formula & functional & remark & result \\
\hline
Cd$_{2}$SeTe(110) contacted by PdSi & r²SCAN with HSE06 band edges & this method failed a lab check: a barrier's change between two contacts on one III–V crystal; this method failed a lab check: a barrier's change between two nitrides or other such compounds on Si or Ge & electron barrier height -0.11 eV; hole barrier height 1.20 eV \\
MoSeTe on GaS & r²SCAN+rVV10 with HSE06 band edges & this method failed a lab check: barrier for holes & valence-band edge of the bottom layer above that of the top layer -1.824 eV \\